Calculated properties

PBE predicts that Li11Sn3 (Immm) has a density of 2.90 g/cm³, a cohesive energy of 2.20 eV/atom and a states at Fermi level of 0.16 per eV per atom.